GeBi4Te7 (space group P-3m1, no. 164), P = 4 GPa; DFT (LDA); hole mass (harmonic mean over directions) 0.034 m_e
MgHg3Zn4S8 (space group Pm), +2.25% uniaxial strain along [100]; DFT-PBEsol; hole mass (harmonic mean over directions) 0.312 m_e; energy relative to the unstrained cell 2.117 meV/atom; uniaxial stress, positive in tension 1.442 GPa
wurtzite Si0.5Ge0.5; DFT-PBEsol; hole mass (harmonic mean over directions) 0.171 m_e
ordered MoS0.25Se1.75 (space group P3m1, no. 156); optB88-vdW; hole mass (harmonic mean over directions) 1.077 m_e